Calculated properties

Formula  Case  Functional  Remark  Binding energy (positive if bound) relative to interstitial H 4.3 Å into the β-Ga2O3 (Fermi level at the CBM of β-Ga2O3) [eV]
near-interface V_O–H defect in the a-Al$_{2}$O$_{3}$/β-Ga$_{2}$O$_{3}$($\bar{2}$01) stack  0.7 Å deep in a-Al$_{2}$O$_{3}$, measured from interface 2  r2SCAN  one site in one model; not checked against measurements  1.83